Computed values

Crystal, Case, Functional, Remark, Elastic modulus C44 [GPa], Elastic modulus C55 [GPa], Elastic modulus C66 [GPa]
polar o-HfO2 co-doped on the cation sublattice with La (12.5%) and Mo (6.25%), "zero stress, single Hf26La4Mo2O64 SQS, single domain, axis 1 ∥ long axis, axis 3 ∥ P (fluorite reference)", DFT (PBEsol), not checked against measurements, 72, 59, 94